LiGd₂HI₄ [No. 51] was studied in r2SCAN, where its shear modulus equals 18 GPa and its Young's modulus equals 44 GPa.
Within r²SCAN+U, Ni2SnO4 [Cmmm] is found to have a largest atomic moment of 1.69 μB, a magnetisation of 0.00 T and a lead of parallel spins over the best other order of -86 meV per magnetic atom.
Co₂Ni₆Cu₂H₅ [No. 164] was studied in PBEsol, where its bulk modulus equals 211 GPa.
PtWSe3 [P312] was studied in r²SCAN+rVV10, where its density equals 9.80 g/cm³, its energy above competing phases equals 47 meV/atom, its cohesive energy equals 5.00 eV/atom and its states at Fermi level equals 0.22 per eV per atom.